* monoclinic Ba₂Nb₂O₇ (C2/m), (021)-oriented surface: r2SCAN surface energy 0.6 J m⁻²